{"compound": "SrLa", "space_group": "P4/mmm", "method": "r2SCAN", "remark": "doubtful: it includes the strain energy of another functional's geometry", "energy of mixing from Sr and La in the Fm-3m structure [meV/atom]": 198.7}